First-principles data

Within LDA, Hg$_3$Zn$_2$SeTe$_4$(010) (Imm2, orthorhombic) (8.9 Å film) (remark: doubtful: it includes the strain energy of another functional's geometry) is found to have a surface energy of 0.31 J/m2.
Within EAM (force field), the (001) surface of Au5Cu4 (I4/mmm) (7.3 Å film) is found to have a surface energy of 1.30 J/m2.
Within PBEsol, the (100) surface of YNiCuSi2 (I-4m2) (9.8 Å film) is found to have a surface energy of 1.97 J/m2.
Pd$_6$BBi$_2$(111) (Fm$\bar{3}$m, cubic) (4.8 Å film) was studied in r²SCAN, where its surface energy equals 0.84 J/m2.
Within PET-OMat-S (machine-learned potential), the (10-10) surface of Zr6GaBi2 (P-62m) (6.6 Å film) is found to have a surface energy of 1.18 J/m2.
Zr$_2$Sn(001) (Pnma, orthorhombic) (18.2 Å film) was studied in HSE06 (remark: doubtful: it includes the strain energy of another functional's geometry), where its surface energy equals 1.83 J/m2.
SrCoSeO$_6$(11$\bar{2}$0) (P312, trigonal) (4.9 Å film) was studied in r²SCAN, where its surface energy equals 0.63 J/m2.
Within MEAM (force field), Co$_7$Pt$_3$(110) (C2/m, monoclinic) (14.0 Å film) is found to have a surface energy of 2.25 J/m2.